With r2SCAN+rVV10, we obtain for a Cl atom (bonded to Al, and to Ni of the surface) of intact adsorbed AlCl3 on NiSi(010) (clean surface, Pnma indexing, b = shortest axis) (adsorbed at an areal density of 0.89/nm²) (remark: the thin slab distorts; the surface is metastable, as it has a lower form) a Cl-Al bond distance of 2.21 Å, a Cl–Ni bond length to the surface of 2.38 Å and a vertical position with respect to the top non-H surface atom prior to adsorption of 2.3 Å.
Calculations on a Cl atom (bonded to Al; one of 3 alike) of intact adsorbed AlCl3 on β-Si3N4 (0001) with surface densities of 6.0 nm⁻² for NH2 and 6.0 nm⁻² for NH (adsorbed at an areal density of 0.67/nm²) with r2SCAN+rVV10 yield a Cl-Al bond distance of 2.14 Å and a vertical position with respect to the top non-H surface atom prior to adsorption of 2.5 Å.
With r2SCAN+rVV10, we obtain for a Cl atom (bonded to Al, and to Rh of the surface) of intact adsorbed AlMe2Cl on pristine rhodium (111) substrate (adsorbed at an areal density of 1.01/nm²) (remark: partly dissociated, with a bond stretched by over 18%; at best metastable, as a reacted form is lower) a Cl-Al bond distance of 2.28 Å, a Cl–Rh bond length to the surface of 2.44 Å and a vertical position with respect to the top non-H surface atom prior to adsorption of 2.5 Å.
Calculations on a Cl atom (bonded to Al, and to Zn of the surface; accepting an H bond from O) of intact adsorbed AlMe2Cl on amorphous InGaZnO4 with 6.9 OH per nm² (coverage 0.86 per nm²) with r2SCAN+rVV10 (remark: one small patch, and a learned potential made the glass; the surface is metastable, as it has a lower form; a bond of the surface opens) yield a Cl-Al bond distance of 2.30 Å, a Cl–Zn bond length to the surface of 2.42 Å, a r(H···A) as hydrogen-bond acceptor from O–H of 2.38 Å and a vertical position with respect to the top non-H surface atom prior to adsorption of 0.8 Å.
With r2SCAN+rVV10, we obtain for a Cl atom (bonded to Al, and to Ru of the surface; one of 2 alike) of intact adsorbed AlCl3 on bare RuAl(110) (coverage 1.00 per nm²) (remark: at best metastable, as a reacted form is lower) a Cl-Al bond distance of 2.19 Å, a Cl–Ru bond length to the surface of 2.60 Å and a vertical position with respect to the top non-H surface atom prior to adsorption of 2.7 Å.
Calculations on a Cl atom (bonded to Al) of intact adsorbed AlCl3 on hydroxylated monoclinic HfO2(-111), with 2.3 terminal OH and 2.3 bridging OH per nm² (coverage 0.76 per nm²) with r2SCAN+rVV10 yield a Cl-Al bond distance of 2.18 Å and a vertical position with respect to the top non-H surface atom prior to adsorption of 2.8 Å.
With r2SCAN+rVV10, we obtain for a Cl atom (bonded to Al and 2 Ni of the surface) of reacted SiHCl3 (split into Cl2HSi (on Ni) and Cl (on Al and Ni)) on pristine NiAl(110) (adsorbed at an areal density of 1.08/nm²) (remark: other products may be lower) a Cl–Al bond length to the surface of 2.31 Å, a length of the shortest bond from chlorine to surface nickel of 2.43 Å, a longest adsorbate–surface Cl–Ni bond of 2.52 Å and a vertical position with respect to the top non-H surface atom prior to adsorption of 1.7 Å.
With r2SCAN+rVV10, we obtain for a Cl atom (bonded to Al of the surface) of reacted Si2Cl6 (split into Cl5Si2 (on Al and O) and Cl (on Al)) on clean (0001) face of Al2O3 in the alpha phase (adsorbed at an areal density of 0.73/nm²) (remark: other products may be lower) a Cl–Al bond length to the surface of 2.17 Å and a vertical position with respect to the top non-H surface atom prior to adsorption of 2.6 Å.
With r2SCAN+rVV10, we obtain for a Cl atom (in AlCl; bonded to Al) of the adsorbed product of the step O-H* + O-AlCl2* → (O)2AlCl* + HCl (earlier: AlCl3 monomer binds at O-H and loses Cl as HCl) on dimerized Si(100) (2×1) fully covered by OH/H pairs, one per dimer, with the OH groups in line along one side of the row (adsorbed at an areal density of 0.85/nm²) (remark: the product may have lower forms) a Cl-Al bond distance of 2.07 Å and a vertical position with respect to the top non-H surface atom prior to adsorption of 2.5 Å.
With r2SCAN+rVV10, we obtain for a Cl atom (bonded to Al) of intact adsorbed AlCl3 on bare cubic TaN(100), distorted (coverage 0.65 per nm²) (remark: the thin slab distorts; the surface is metastable, as it has a lower form) a Cl-Al bond distance of 2.09 Å and a vertical position with respect to the top non-H surface atom prior to adsorption of 3.7 Å.
Calculations on a Cl atom (bonded to 2 Al; one of 2 alike) of gaseous aluminium trichloride dimer (Al2Cl6) (molecule in isolation) with r2SCAN+rVV10 yield a Cl-Al bond distance of 2.26 Å.
Calculations on a Cl atom (bonded to Al; accepting an H bond from O; one of 2 alike) of intact adsorbed AlMeCl2 on amorphous SiO2 with 4.1 OH per nm² (coverage 0.69 per nm²) with r2SCAN+rVV10 (remark: one small patch, and a learned potential made the glass; the surface is metastable, as it has a lower form) yield a Cl-Al bond distance of 2.15 Å, a r(H···A) as hydrogen-bond acceptor from O–H of 2.33 Å and a vertical position with respect to the top non-H surface atom prior to adsorption of 2.5 Å.
Calculations on a Cl atom (bonded to Al, and to Ir of the surface) of intact adsorbed AlCl3 on 0.25 ML O(fcc)/Ir(111)-(2×2) (adsorbed at an areal density of 0.98/nm²) with r2SCAN+rVV10 yield a Cl-Al bond distance of 2.26 Å, a Cl–Ir bond length to the surface of 2.44 Å and a vertical position with respect to the top non-H surface atom prior to adsorption of 1.2 Å.
Calculations on a Cl atom (in CH3AlCl; bonded to Al) of reacted AlMe2Cl (split into CH3AlCl (on Ge) and CH3 (on Ge)) on clean Ge(100)-p(2×2) with buckled dimers (adsorbed at an areal density of 0.78/nm²) with r2SCAN+rVV10 (remark: other products may be lower) yield a Cl-Al bond distance of 2.13 Å and a vertical position with respect to the top non-H surface atom prior to adsorption of 3.1 Å.
With r2SCAN+rVV10, we obtain for a Cl atom (in AlCl2; bonded to Al, and to Al of the surface) of reacted AlCl3 (split into AlCl2 (on Al and N) and Cl (on Al)) on pristine AlN(10-10) (adsorbed at an areal density of 1.08/nm²) (remark: other products may be lower) a Cl-Al bond distance of 2.24 Å, a Cl–Al bond length to the surface of 2.48 Å and a vertical position with respect to the top non-H surface atom prior to adsorption of 2.3 Å.